Simulation summary

orthorhombic silicon(IV) sulfide, +2.4% biaxial strain in the (100) plane
functional: LDA
strain energy Es: 6.531 meV atom⁻¹
average in-plane stress (tensile positive): 1.888 GPa

wurtzite boron nitride, -3.6% biaxial strain in the (10-10) plane, other dimensions held
functional: PBEsol
strain energy Es: 55.12 meV atom⁻¹
average in-plane stress (tensile positive): -44.86 GPa